Ba₂LaSbO₆ [R-3], v_Ba defect / r2SCAN with HSE06 band edges (remark: further charges may be stable) / emission linewidth at room temperature for electron capture by the -1 charge state: 0.74 eV
Ca3Bi2Te6 [R-3m], (0001) surface, ending in Te over Bi, from the bulk band edges / r2SCAN+rVV10 / EA: 4.12 eV